Calculated properties

| Compound | Symmetry | Case | Method | Remark | Result |
|---|---|---|---|---|---|
| Au3Rh2Zn4 | No. 164 | - | PBEsol | - | elastic constant C33 236.5 GPa; elastic constant C44 52.76 GPa; Poisson's ratio (Hill average) 0.359; longitudinal speed of sound in a polycrystal 4.223 km/s; transverse speed of sound in a polycrystal 1.980 km/s; elastic Debye temperature 272.2 K |
| I4MgV | - | neutral iodine vacancy (Vac_I) (next to 2 Mg and 1 V) in a sheet, 36-atom supercell | r2SCAN | - | electron affinity 3.2 eV |
| Si7C | I-42m | neutral C interstitial, 32-atom cell | HSE06 | - | theoretical widest gap near the Fermi level 0.745 eV; theoretical gap between filled and empty levels 0.745 eV |
| (110) InRuSc2 surface | No. 123 | 6.9 Å thick film | AM05 | - | density of states within about 0.2 eV of the Fermi level 0.916 states/eV per atom |
| Pt7Cu4 | P-1 | (010) surface, 13.8 Å film | vdW-DF-cx | - | density of states within about 0.2 eV of the Fermi level 1.013 states/eV per atom |
| Cu2HfRb2Te4 | No. 12 | arsenic substituting for tellurium (As_Te) (3-fold site), 12.5% As-doped | SOGGA | doubtful | density of states within about 0.4 eV of the Fermi level 0.232 states/eV per atom |
| AlB2N3 | Pm | neutral B vacancy (site 1 of 4), 48-atom cell | r2SCAN | - | net spin moment of the cell 3 μB; largest spin moment on one atom 0.560 μB |
| Al3As2Ga3P4 | No. 6 | tin substituting for arsenic (Sn_As) (next to 1 Al and 3 Ga), 1 out of 4 | PBEsol | doubtful | net spin moment of the cell 0.088 μB; largest spin moment on one atom 0.015 μB |
| Zr6SnBi2 | P-62m | (10-10) surface, 20.0 Å film | r2SCAN | - | density of states within about 0.2 eV of the Fermi level 0.670 states/eV per atom |
| Hf7Mo6Ti | No. 6 | - | PBEsol | - | volume 18 Å³ per atom |
| (101) Cr2MoW3 surface | No. 123 | 11.6 Å thick film | HSE06 | - | density of states within about 0.2 eV of the Fermi level 0.548 states/eV per atom |
| NiRh3Zn4 | No. 123 | gallium substituting for zinc (Ga_Zn) (14-fold site), 25% Ga-doped | LAK | - | density of states within about 0.4 eV of the Fermi level 0.441 states/eV per atom |